polar Pca2₁ phase of HfO$_2$ with 6.25 cat.% Sr and 12.5 cat.% Ta, stress-free, one Hf$_{26}$Ta$_4$Sr$_2$O$_{64}$ SQS, homogeneous ferroelectric reversal along the tetragonal-mediated path | r2SCAN (remark: not checked against measurements) | activation barrier for ferroelectric switching 57.7 meV per formula unit | energy of the switched state relative to the initial state, with the dopant sites unchanged -16.3 meV per formula unit | c-axis spontaneous polarization, half the polarization change on switching 48.2 μC/cm2